[r²SCAN] strontium lanthanum bismuth oxide (Sr₂LaBiO₆) (#12): formation energy from the elements = -2.57 eV/atom
[r²SCAN] Ca2Au3Al (Fmmm): formation energy from the elements = -0.72 eV/atom
[r²SCAN] cobalt palladium rhodium selenide (Co₂PdRhSe₆) (#146): formation energy from the elements = -0.33 eV/atom
[r²SCAN+rVV10] C₁₆H₁₃Cl₂N₃S (#15): formation energy from the elements = -0.03 eV/atom
[r²SCAN] HfPd₉Sn₂ intermetallic (#123): formation energy from the elements = -0.64 eV/atom
[r²SCAN] magnesium silver germanide (Mg₄Ag₃Ge) (#166): formation energy from the elements = -0.17 eV/atom
[r²SCAN] La₂InSn₂ intermetallic (#127): formation energy from the elements = -0.79 eV/atom
[r²SCAN+U] La2CoPdO6 (P21/c): formation energy from the elements = -2.44 eV/atom
[r²SCAN] ZrTi5C3 (C2/m): formation energy from the elements = -0.68 eV/atom
[r²SCAN] Mg₅Pd₆Au intermetallic (#71): formation energy from the elements = -0.67 eV/atom
[r²SCAN] Sc₁₂HfAl₃ intermetallic (#123): formation energy from the elements = -0.16 eV/atom
[r²SCAN] lanthanum zinc phosphide (LaZn₂P₂) (#164): formation energy from the elements = -0.85 eV/atom
[r²SCAN] Y12Ru6Sn (Im-3): formation energy from the elements = -0.34 eV/atom
[r²SCAN] Cd₃Zn₃B₄O₁₂ (#146): formation energy from the elements = -1.99 eV/atom
[r²SCAN] scandium magnesium cobalt boride (Sc₂MgCo₅B₂) (#127): formation energy from the elements = -0.32 eV/atom
[r²SCAN] ZrTa₂Nb₆ intermetallic (#12): formation energy from the elements = 0.04 eV/atom